1. β-Si3N4, B-Ge pair (B_Si–Ge_Si), charge -1, atom: N with 1 B at 1.58 Å, 1 Si at 1.71 Å and 1 Ge at 1.81 Å, 1.6 Å from the defect: r2SCAN Bader charge of N (ground state) -2.02 e, change in the Bader charge of N (from the perfect crystal) 0.31 e
2. GaN, Zn-vacancy pair (Zn_Ga–V_N), q = +2: r2SCAN Bader charge of N (mean over 3 atoms 2.4 Å from the defect's centre) -1.58 e, Bader charge of Ga (mean over 2 atoms 2.9 Å from the defect's centre) 1.48 e, Bader charge of Ga (one atom 3.0 Å from the defect's centre) 1.51 e, Bader charge of N (mean over 3 atoms 3.4 Å from the defect's centre) -1.59 e, Bader charge of Ga (mean over 2 atoms 3.7 Å from the defect's centre) 1.62 e, Bader charge of Ga (mean over 2 atoms 3.9 Å from the defect's centre) 1.61 e
3. amorphous SiO2 with 4.1 OH groups/nm², N atom (in a molecule with no bond to the surface; bonded to H and 2 C; accepting an H bond from O) of intact adsorbed HNMe2, coverage 0.69 × 10¹⁴ cm⁻²: r2SCAN on r2SCAN+rVV10 geometries (remark: one small patch, and a learned potential made the glass; the surface is metastable, as it has a lower form; at best metastable, as a reacted form is lower) Bader charge of N (ground state) -1.15 e, Bader charge of N (with the core hole, counting its charge) -1.16 e, adsorbate's gain of Bader electrons with the core hole (which overstates the charge transfer) 0.12
4. AlN, substitutional Re on the Al site (Re_Al), charge 0, atom: N with 3 Al at 1.87 to 1.88 Å and 1 Re at 2.01 Å, 2.0 Å from the defect: r2SCAN Bader charge of N (ground state) -2.09 e, change in the Bader charge of N (from the perfect crystal) 0.31 e